{"compound": "LaZn3Ga3", "space_group": "P21/m", "method": "DFT-r2SCAN", "mean Bader charge (La) [e]": 1.44, "mean Bader charge (Zn) [e]": -0.12, "mean Bader charge (Ga) [e]": -0.36}
{"compound": "AgCu2TeO6", "space_group": "C2/c", "method": "DFT-HSE06", "calculated band gap [eV]": 1.75}
{"compound": "intermetallic Fe2Ni8Rh", "space_group": "C2/m", "method": "DFT-r2SCAN", "elastic constant (C11) [GPa]": 358, "elastic constant (C12) [GPa]": 179, "elastic constant (C13) [GPa]": 108, "elastic constant (C22) [GPa]": 287, "elastic constant (C23) [GPa]": 178, "elastic constant (C33) [GPa]": 358}
{"compound": "aluminum thallium sulfate", "space_group": "P-3m1", "method": "r2SCAN shifted to the HSE06 gap + spin-orbit coupling", "refractive index at 589 nm (across c)": 1.65, "refractive index at 589 nm (along c)": 1.66}
{"compound": "intermetallic CaPd2Ga3", "space_group": "P6/mmm", "method": "DFT-r2SCAN", "mean Bader basin volume (Ca) [Å³]": 13.8, "mean Bader basin volume (Pd) [Å³]": 19.9, "mean Bader basin volume (Ga) [Å³]": 17.5}
{"compound": "lanthanum ruthenium zinc carbide (La2RuZnC)", "space_group": "P4/mmm", "method": "DFT-r2SCAN", "interband ε2 (0.5 eV)": 33, "interband ε2 (0.75 eV)": 37, "interband ε2 (1 eV)": 28, "interband ε2 (1.25 eV)": 26, "interband ε2 (1.5 eV)": 33, "interband ε2 (2 eV)": 16}
{"compound": "LaRu2GeP", "space_group": "I4mm", "method": "DFT-r2SCAN", "states at the Fermi level per eV per atom of its element (La 5d)": 0.69, "states at the Fermi level per eV per atom of its element (La 4f)": 0.086, "states at the Fermi level per eV per atom of its element (Ru 4d)": 0.45, "states at the Fermi level per eV per atom of its element (Ge 4s)": 0.025, "states at the Fermi level per eV per atom of its element (Ge 4p)": 0.22, "states at the Fermi level per eV per atom of its element (P 3p)": 0.15}
{"compound": "BaAgAl3", "space_group": "I4mm", "method": "DFT-r2SCAN", "formation energy [eV per atom]": -0.27}
{"compound": "La2YMgFe", "space_group": "P4/mmm", "method": "DFT-r2SCAN", "largest spin moment within a sphere [μB]": 0.24}
{"compound": "Ag6Au2Se3S", "space_group": "C2", "method": "r2SCAN shifted to the HSE06 gap", "refractive index at long wavelengths": 3.31, "electronic permittivity": 11.0, "refractive index at 589 nm": 3.37, "birefringence at long wavelengths": 0.024, "birefringence at 589 nm": 0.079, "onset of direct absorption at 1 per μm [eV]": 1.07}
{"compound": "potassium thallium uranium telluride (KTl2UTe4)", "space_group": "P2/m", "method": "r2SCAN+rVV10", "states at Fermi level with spin-orbit coupling [per eV per atom]": 0.57}
{"compound": "zirconium nickel phosphide (ZrNi5P2)", "space_group": "Immm", "method": "DFT-r2SCAN", "electrons per atom (filled shells, Zr 4d)": 3.1, "band centre from the Fermi level (filled shells, Zr 4d) [eV]": -3.07, "electrons per atom (filled shells, Ni 3d)": 8.8, "band centre from the Fermi level (filled shells, Ni 3d) [eV]": -2.40, "electrons per atom (filled shells, P 3p)": 3.8, "band centre from the Fermi level (filled shells, P 3p) [eV]": -5.78}
{"compound": "hafnium zirconium indium carbide (HfZr3In2C2)", "space_group": "P3m1", "method": "DFT-r2SCAN", "elastic constant (C11) [GPa]": 271, "elastic constant (C12) [GPa]": 66.0, "elastic constant (C13) [GPa]": 62.8, "elastic constant (C33) [GPa]": 240, "elastic constant (C44) [GPa]": 81.9, "elastic constant (C14) [GPa]": 0.7}
{"compound": "Ba2(TeO2)(TeO3)", "space_group": "Pm", "method": "DFT-r2SCAN", "hole mass (along a) [m_e]": 0.47, "hole mass (normal to the ab plane) [m_e]": 3.5, "hole mass (along b) [m_e]": 4.3}
{"compound": "Rb2Au2Sn", "space_group": "C2/c", "method": "DFT-r2SCAN", "permittivity at 633 nm (ε1)": -0.99, "permittivity at 633 nm (ε2)": 13}
{"compound": "Y5Si2Bi2", "space_group": "Cmce", "method": "r2SCAN+rVV10", "wavelength (dip in reflectance) [nm]": 420, "reflectance (dip in reflectance) [%]": 37}
{"compound": "intermetallic Ba3Zn2In2", "space_group": "C2/m", "method": "DFT-r2SCAN", "states at the Fermi level per eV per atom of its element (Ba 5d)": 0.50, "states at the Fermi level per eV per atom of its element (Zn 3d)": 0.005, "states at the Fermi level per eV per atom of its element (In 5s)": 0.027, "states at the Fermi level per eV per atom of its element (In 5p)": 0.73}
{"compound": "Ag3Al4", "space_group": "R3m", "method": "DFT-r2SCAN", "unscreened plasma energy of free electrons [eV]": 6.39, "lowest plasmon [eV]": 12.34, "plasmonic quality −ε1/ε2 at 633 nm": 1.2, "sunlight absorbed by an opaque piece [%]": 17, "daylight through a 10 nm film [%]": 13, "width of hyperbolic range [eV]": 0.00}
{"compound": "calcium lanthanum phosphide (CaLa4P5)", "space_group": "Immm", "method": "r2SCAN+rVV10", "interband ε2 (3 eV)": 5.4, "interband ε2 (5 eV)": 6.9}
{"compound": "BiCrO4Cl", "space_group": "C2/m", "method": "DFT-r2SCAN", "energy above hull [meV/atom]": 0.0, "cohesive energy [eV/atom]": 4.22, "density [g/cm³]": 4.98, "formation energy with spin-orbit coupling [eV/atom]": -1.514}
{"compound": "Ba3(CN2)2", "space_group": "Immm", "method": "DFT-r2SCAN", "interband ε2 (3 eV)": 1.5, "interband ε2 (5 eV)": 1.8}
{"compound": "scandium zirconium manganese telluride (Sc3Zr3MnTe2)", "space_group": "P-62m", "method": "DFT-r2SCAN", "plasma frequency [eV]": 1.70, "rms Fermi velocity [×10⁵ m/s]": 1.95, "resistivity times mean free path [×10⁻¹⁶ Ω m²]": 40.1, "lowest plasma frequency [eV]": 0.81, "highest plasma frequency [eV]": 2.72, "resistivity times mean free path along best axis [×10⁻¹⁶ Ω m²]": 17.6}
{"compound": "intermetallic LaMgPd2Ga2", "space_group": "P-3m1", "method": "DFT-r2SCAN", "absorption of a small sphere in water (400 to 700 nm) [μm²/μm³]": 27, "absorption of a small sphere in water (700 to 1350 nm) [μm²/μm³]": 5.6}
{"compound": "barium sulfite", "space_group": "P21/m", "method": "DFT-r2SCAN", "electron density of states mass [m_e]": 1.7, "effective density of conduction states at 300 K [per cm³]": 5.5e+19, "distance to the next conduction band [eV]": 0.00, "hole mass [m_e]": 2.4, "hole density of states mass [m_e]": 4.2, "effective density of valence states at 300 K [per cm³]": 2.1e+20}